Computed values

HSE06 gives Pt on Si's site in 4H-SiC in P63mc (4H polytype, charge 0, spin 1, on the hexagonal site of Si, about Cs symmetry, nucleus: Pt with 4 C at 2.03 to 2.09 Å, part of the defect and with the most spin) (remark: transition-metal guests' couplings missed their lab check; the ground state is unsure; the orbital term is left out, and may be large) an axial component (A_∥ − A_iso)/2 of the ¹⁹⁵Pt hyperfine tensor of -145 MHz.